Simulation summary

Within DD-PBE0 on HSE06 geometries, Li on Ga's site in wurtzite GaN in P63mc (charge +1, spin 3/2, about Cs symmetry, nucleus: Ga with 4 N at 1.92 to 1.96 Å, 3.84 Å from the atom with the most spin, mean of 3 alike) (remark: a lower, rearranged state exists; the ground state is unsure; the isotropic part lacks core polarization) is found to have an A_iso(⁶⁹Ga) of -15.4 MHz and a b(⁶⁹Ga) (axial hf term, A∥ = a + 2b) of 0.73 MHz.